Co(PF3)4 adsorbed on the Co/Si-terminated CoSi(100) surface
functional: rev-vdW-DF2
remark: some starts fell apart, so it may be short-lived
smallest bond length between F of the adsorbate and Co of the surface: 2.19 Å
length of the longest Co-P bond within the adsorbed species: 2.06 Å
length of the longest F-P bond within the adsorbed species: 1.66 Å